Calculated properties

| compound | method | formation energy with respect to the atom in crystalline silicon [eV] | energy difference for the hop (final minus initial) [eV] |
|---|---|---|---|
| Si migration via Si³⁺–O–Si⁴⁺ at the Si(110)/SiO2 interface (model C, crossing 13, Si–O–Si bond angle 136°) under +3.2% strain | PET-MAD (a learned potential) | 2.69 | -0.0537 |